Simulation summary

Crystal  Space group  System  Method  Remark  Result
monoclinic ZrO2  P21/c  Ni on Zr's site, charge +2, spin 1, about C1 symmetry, nucleus: Ni with 6 O at 1.84 to 2.00 Å, part of the defect, 1.92 Å from the atom with the most spin  hybrid DFT (HSE06)  transition-metal guests' couplings missed their lab check; a lower, rearranged state exists; the orbital term is left out, and may be large  ⁶¹Ni anisotropic hyperfine coupling (A_∥ − A_iso)/2 0.80 MHz
added fluorine atom in amorphous Ta50C25N25  -  in one cell, at the highest saddle of the easiest endless path, with nearby atoms Ta 2.10, Ta 2.19, Ta 2.24, C 2.36, Ta 2.40, Ta 2.57 Å away  DFT (r2SCAN)  a learned potential made the glass; no mode is imaginary here, as the unstable one also moves the host  lowest of the three F vibrational frequencies with host atoms fixed 21 cm^-1; frozen-host F vibrational frequency ν_2 (second of three in ascending order) 370 cm^-1; vibrational frequency ν_max of F (highest of 3 modes, fixed host) 511 cm^-1
β-ZrF4(100) with one added ZrF4 unit  -  reaction Zr(N2H4)* + 4 F* → ZrF4(N2H4)(g) at the added Zr atom (originally bonded to 6 F), 1.54 nm² surface cell  HSE06-D3(BJ)//r2SCAN+rVV10  not checked against measurements  desorption energy of the volatile etch product 2.75 eV
wurtzite AlN  P63mc  Y on Al's site next to a vacancy of Al, charge -1, spin 1, about Cs symmetry, nucleus: Y with 5 N at 2.10 to 2.59 Å, part of the defect, 4.19 Å from the atom with the most spin  PBEsol on HSE06 geometries  -  net spin within the atom's Voronoi cell 0.015 electrons
Ge(110), with one H on each top Ge atom  -  etch step (*Ge)(*GeH)GeF2 → the surface without it + GeF2(g) (GeF2 leaving; once the site has reacted with 1 HF), 1.36 nm² cell  transition-state theory on r2SCAN+rVV10  this method missed its lab check on barriers  log₁₀[k(25 °C)/s⁻¹] for the barrier-crossing step -12.9; log₁₀[k(250 °C)/s⁻¹] for the barrier-crossing step -1.3; log₁₀[k(600 °C)/s⁻¹] for the barrier-crossing step 4.9
2H-molybdenum(IV) selenide  -  palladium substitutional on molybdenum (Pd_Mo)  hybrid DFT (HSE06)  this charge state isn't settled  nearest-neighbor Pd-Se distance (charge state -3) 2.40 Å; distance of the Pd atom from the lattice site, charge -3 0.65 Å
cubic Y2O3  Ia-3  Ca on Y's site next to interstitial H, in its lowest form at each charge  DFT (r2SCAN)  not checked against measurements  Ω_rel at q = 0 4.0 Å3; biaxial strain coefficient of the defect formation energy ((001) plane, tensile positive), lowest value over all orientations, charge state 0 -58 meV/%; (dE_f/dε_∥)_max over orientations, (001) biaxial strain, tension positive, q = 0 -9 meV/%; lowest slope of formation energy vs. tensile strain among defect orientations, uniaxial stress along [110], charge 0 -37 meV/%; maximum ∂E_form/∂ε over orientations, uniaxial tension along [110] with lateral relaxation, charge state 0 0 meV/%
Ta2AlC  P6_3/mmc  potassium substitutional on tantalum (K_Ta)  DFT (r2SCAN)  -  local magnetic moment on K 0 μB; relaxation volume ΔV_rel 13.4 Å3; d_min(K-C) 2.53 Å; d_min(K-Al) 2.81 Å; d_min(K-Ta) 3.15 Å
free-standing wz-ZnO(0001) (bulk space group P6_3mc, thickness of 6 cation layers)  -  2×2 supercell, 2 OH⁻ adsorbed on the positive surface and as many H⁺ on the negative surface per 36 Å² cell  r2SCAN+rVV10  not checked against measurements  E_surf (mean of both faces, relative to the crystal and free H2O at 0 K) 0.61 J m-2; total energy referenced to the bulk P63mc wurtzite crystal and isolated H2O molecules (T = 0 K) 115.6 meV per cation
the product complex of the gas-phase silylation Ni(EtCp)2 + SiH4 → Ni(EtCp)(SiH3) + EtCpH  -  triplet; EtCpH: 1-ethylcyclopentadiene  ωB97X-D3(BJ)  -  ΔS(298 K, 1 bar) relative to separated reactants -129.0 J/(mol K); overall charge on the first reactant's atoms by Hirshfeld (stockholder) partitioning 0.20 e; integrated spin density on the atoms of reactant 1 1.87
titanium(III) nitride (TiN)  Fm-3m  (1 5 3) slab, unreconstructed vicinal of Ti-terminated (111), edge termination lowest in energy in PBEsol at midpoint chemical potentials, minimum coordination 3 (on Ti), Δn_N = +1 per period relative to crystal and terraces  RPBE on rescaled PBEsol geometries  not checked against measurements  E_surf (chemical potentials midway between the pure elements' limits) 2.25 J m-2
amorphous phase of In-Ga-Zn-O with 4:1:1 cation stoichiometry  -  O atom (bonded to 1 In and 2 Ga at 1.80 to 2.08 Å), non-defective cell, melt-quench realization 6  r2SCAN with semicore states  such values missed their lab check; a learned potential made the glass  electric quadrupole coupling constant C_Q of the O-17 nucleus 5.43 MHz
reactant complex of the gas-phase ligand exchange AlH(CH3)2 + Al(N(CH3)2)3 → AlH(N(CH3)2)(CH3) + Al(N(CH3)2)2(CH3)  -  S = 0  PW6B95-D3(BJ)//ωB97X-D3(BJ)  not checked against measurements  H − H(separated reactants) at 298 K -174.0 kJ/mol
GaN with dual cation substitution by Ca (25%) and Ge (25%) in the layered-hexagonal (h-BN-type) phase, layers held planar  -  stress-free, Ga24Ca12Ge12N48 SQS supercell, one configuration  DFT (r2SCAN)  not checked against measurements  unit-cell edge length a 3.491 Å; lattice constant c 4.704 Å
a shorted capacitor of polar (Pca21) Hf0.5Zr0.5O2 (111) between Rh(111) electrodes  -  6 cation planes thick, ordered alloy, fcc Rh strained to fit the film, abrupt single-domain model, polarization counted from cubic fluorite, with 1/2 H added for each outermost cation at its top interface, polarized toward the top interface  RPBE on r2SCAN+rVV10 geometries  not checked against measurements  top-contact Schottky barrier for electrons minus that of the stoichiometric contact 0.01 eV
amorphous InGaZnO4 with 6.9 OH groups/nm²  -  C atom (in C12H29N3Ta; bonded to 2 H, N and C; one of 4 alike) of the adsorbed product of the step O-H* + Ta(NtBu)(NEt2)3 → O-Ta(NtBu)(NEt2)2* + HNEt2, θ = 0.86 nm⁻²  r2SCAN+rVV10  one small patch, and a learned potential made the glass; the surface is metastable, as it has a lower form; the product may have lower forms  d(C–H) 1.09 Å; d(C–N) 1.49 Å; carbon–carbon bond length 1.52 Å; perpendicular height above the outermost heavy atom of the adsorbate-free substrate 1.5 Å
ferroelectric lithium metaniobate  R3c  palladium substitutional on niobium (Pd_Nb)  DFT (r2SCAN)  -  palladium Bader net charge at a total defect charge of -5 0.76 e
Si2Cl6 adsorbed on bare Ti(0001)  -  coverage 0.84 per nm², intact  r2SCAN+rVV10  the slab's magnetism is unchecked; the slab's magnetism is probably much exaggerated; at best metastable, as a reacted form is lower in r2SCAN+rVV10  deformation energy of the substrate 0.05 eV; distortion energy of the adsorbate, E_dist,ads 0.01 eV; interaction energy between the distorted adsorbate and distorted surface -0.63 eV; E_c^nl contribution to E_ads -0.44 eV
gas-phase dissociation LaH(OiPr)2⁻ → LaH(OiPr) + OiPr⁻  -  -  ωB97M-V//ωB97X-D3(BJ)  not checked against measurements  0 K dissociation energy 3.65 eV
Ga2O3 in the amorphous phase  -  O atom (bonded to 3 Ga; 3.27 Å from the defect) at an O vacancy holding one H (charge +1; as H on metal; the missing O was bonded to 3 Ga; nearest metals Ga at 1.8 Å, Ga at 2.1 Å, Ga at 2.4 Å, Ga at 3.2 Å and Ga at 3.5 Å)  DFT (r2SCAN)  not checked against measurements; a learned potential made the glass; without the cell's charged background, about 0.2 eV higher per unit of positive charge; with the core hole its sign may differ  ΔE_B(O 1s, initial state) with respect to the pristine-film O average 0.58 eV; change in the atom's initial-state O 1s binding energy on introducing the defect -0.06 eV
tantalum trialuminide (TaAl3)  I4/mmm  D0₂₂ structure, uniaxial compression along [100], other stresses relaxed  DFT (r2SCAN)  -  E (small strain) 227 GPa
Cl-covered monoclinic HfO2(-111), 9.2 Cl atoms/nm²  -  reaction Hf(CH3COO)2* + 2 Cl* → Hf vacancy + HfCl2(CH3COO)2(g) at a top Hf atom (originally bonded to 4 O and 3 Cl), 1.31 nm² surface cell  r2SCAN+rVV10  not checked against measurements; includes the strain of a crowded layer; may include a rearrangement of the surface  desorption energy of the volatile etch product 2.90 eV
TiSi2  Cmcm  interstitial C next to a vacancy of Ti, in a hole beside the vacant site  r2SCAN + defect scattering theory  not checked against measurements  direction-averaged residual resistivity per atomic percent in the dilute limit 89.4 μΩ cm per at.%; specific residual resistivity along the a axis (dilute limit) 69.9 μΩ cm per at.%; dilute-limit defect resistivity per at.% for current along b 149 μΩ cm per at.%; dilute-limit defect resistivity per at.% for current along c 48.9 μΩ cm per at.%
MFM capacitor at V = 0 (film: Pca21 HfO2 (001), both electrodes: W (110))  -  8 cation planes thick, bcc W strained to fit the film, abrupt single-domain model, polarization counted from cubic fluorite, with 1/2 H added for each outermost cation at its top interface, polarized toward the top interface, at the interface that the polarization points toward  r2SCAN+rVV10  not checked against measurements  areal density of contacts between hydrogen in the film and tungsten in the electrode 5.1 per nm²; d_min(H_film–W_electrode) 1.77 Å; mean separation of film H and electrode W atoms in contact across the interface 1.85 Å; areal density of contacts between oxygen in the film and tungsten in the electrode 8.9 per nm²; d_min(O_film–W_electrode) 2.05 Å; mean separation of film O and electrode W atoms in contact across the interface 2.13 Å